Within ωB97M-V/SMD//B3LYP-D4 with no outer waters, [Ru(NH3)4(H2O)2]2+ (solvent: water) (octahedral, S = 0) is found to have an intrinsic atomic orbital charge on Ru of 0.77 e, a mean intrinsic atomic orbital charge per ammonia ligand of 0.24 e, a mean intrinsic atomic orbital charge per water ligand of 0.15 e and an intrinsic atomic orbital charge on the most positive H of 0.429 e.
erbium-doped HfO2, antipolar orthorhombic phase (Pbca), 12.5% of cation sites doped, 3.12% of oxygen sites vacant as compensation (fully relaxed, single Hf28Er4O62 SQS) was studied in PBEsol (remark: not checked against measurements), where its energy relative to the polar Pca21 phase equals -3.1 meV per formula unit.